First-principles data

According to PBE+D3(BJ), PbZnSeTe [R3m] has an electron effective mass m* of 0.34 m₀.
According to DFT (PBE), La$_2$ScAlO$_6$ [R$\bar{3}$] (+1.6% (0001) biaxial strain) has an a of 5.707 Å, a length of lattice vector c of 13.41 Å, a ρ$_{calc}$ of 5.871 g/cm³, a mean nearest-neighbor separation of 2.068 Å, a shortest bond length from O to its first coordination sphere of 1.955 Å and a longest O–neighbour distance in the first coordination sphere of 2.112 Å.
At the DFT (PBE) level, beta-brass (CuZn) [Pm-3m] shows a ρ$_{calc}$ of 8.190 g/cm³, a mean nearest-neighbor separation of 2.570 Å, an a of 2.968 Å and an average distance from the Cu site to its 8 nearest neighbors of 2.570 Å. Experiment gives CuZn (Pm-3m) a density of 8.32 g/cm³ (zhanghengite, calculated from X-ray cell) and a = 2.95 Å (β' (β-brass), CsCl type, 298 K).
At the DFT (PBE) level, A15 vanadium-gallium (ferromagnetically ordered) shows an electronic DOS in a window of about ±0.2 eV centered on the Fermi energy of 1.800 states/eV per atom, an electron spin polarization in an energy window around E$_F$ of -5.34 % and a largest local magnetic moment (spin contribution) of 0.204 μB.
According to HSE06@PBE, rutile stannic oxide [P4$_2$/mnm] has a calculated energy gap of 2.72 eV. Experimentally, it has a band gap of 3.6 eV (tetragonal).
According to DFT (PBE), TiO2(B) [C2/m] (+0.8% biaxial strain in the (001) plane) has an energy relative to the unstrained structure of 1.514 meV per atom and a mean biaxial stress (tension positive) of 2.575 GPa.
At the r2SCAN meta-GGA level, rock-salt SrSe [Fm-3m] shows a Poisson's ratio ν$_H$ in the Hill approximation of 0.227, a longitudinal wave speed c$_L$ in a polycrystal of 4.355 km/s, a transverse acoustic velocity v$_T$ in polycrystalline form of 2.589 km/s and a Debye temperature Θ$_D$ from the average sound velocity of 271.8 K.
At the AM05 level, AlVC$_2$ [R3m] shows a directionally averaged hole effective mass (harmonic mean) of 1.256 m₀.
At the DFT (PBEsol) level, tungsten(VI) oxide [P$\bar{4}$2$_1$m] (under uniaxial strain of +1.5% in the [110] direction, other dimensions fixed) shows an energy relative to the unstrained structure of 2.481 meV per atom and a uniaxial stress (tension positive) of 3.646 GPa.
According to DFT (PBE), PbGeI4 [C2/m] has a V/N of 39.3 Å^3/atom.
At the DFT (PBEsol) level, SrHfCO [R3m] (-2.4% (0001) biaxial strain) shows an energy relative to the unstrained structure of 17.14 meV per atom and a mean biaxial stress (tension positive) of -8.073 GPa.
At the SevenNet-l3i5 (machine-learned potential) level, PbAl$_2$TiO$_6$ [P$\bar{3}$m1] (remark: without LO-TO splitting) shows an ω$_{max}$(Γ) of 762 cm⁻¹.